Simulation summary

1. Tb2AgSi3 (110) surface (space group Fmmm): r2SCAN surface energy 1.23 J/m²
2. TaCuGa2 (100) surface (space group P4/mmm): r2SCAN surface energy 1.75 J/m²